Simulation summary

With HSE, we obtain for Al7Sb5As2 [R3m, #160] a calculated energy gap of 1.17 eV.

Calculations on intermetallic Ru2Co5Ni [I4/mmm, #139] with HSE (remark: doubtful: the cell isn't fully relaxed) yield a volume of 12.6 Å^3/atom.

With WC, we obtain for intermetallic ScZrNi4Al2 [P-6m2, #187] an E_f of -0.62 eV atom⁻¹.

Calculations on CsGeN [P4/nmm, #129] with r2SCAN-L (remark: doubtful: the cells may differ in a second way, such as a distortion that only some of them made, so their differences needn't come from the stated change) yield an effective mass of electrons of 1.69 m_0.

With GGA-PBEsol, we obtain for Zr8Co2N [C2/m] (+1.2% uniaxial strain along [010]) an E_strained − E_unstrained of 1.156 meV per atom and a uniaxial normal stress (compression negative) of 1.835 GPa.

Calculations on intermetallic WIr2Co [P4/mmm, #123] with r²SCAN yield a volume of 13.6 Å^3/atom.

Calculations on Mg2Cd3SeTe4 [Cm, #8] with GW (G₀W₀@r2SCAN) yield a calculated energy gap of 2.34 eV.

With mBEEF, we obtain for intermetallic MnCr5 [Cmmm, #65] a volume of 10.8 Å^3/atom.

Calculations on the sodium lithium gold bromide NaLi3Au4Br8 [R-3m, #166] (under biaxial strain of +1.2% in the (0001) plane) with vdW-DF2 yield a volume of 31.0 Å^3/atom.

With HSEsol, we obtain for the indium selenide In3Se [Imm2, #44] a volume of 26.0 Å^3/atom.

With rVV10, we obtain for VS2H [R3m, #160] (lattice fixed to that of TaS2H) a hole effective mass (harmonic mean over directions) of 3.778 m_0.

Calculations on C20H10N2 [P-1, #2] (pressurized to 3 GPa) with rVV10 (remark: without LO-TO splitting) yield a top zone-centre optical mode of 3175 1/cm.

With OFR2, we obtain for InBiS2 [R-3m] a volume of 25.3 Å^3/atom.

Calculations on the cesium tantalum niobium sulfide Cs6TaNbS8 [P-43m, #215] with GGA-PBEsol yield an extinction coefficient k at 193 nm of 1.379.

Calculations on Mo3AsP2 [R32, #155] (R32 ordering, 42% unlike pairs) with PET-MAD-S 1.6 (machine-learned potential) yield a relative energy taking the R32 atomic ordering with 67% unlike-species pairs as zero of -11.60 meV per atom.

With PET-OMat-S (machine-learned potential), we obtain for BeMg2SeTe2 [Imm2, #44] (under biaxial strain of -1.2% in the (010) plane) an E_strained − E_unstrained of 1.748 meV per atom and an average in-plane normal stress (+ tensile, − compressive) of -0.871 GPa.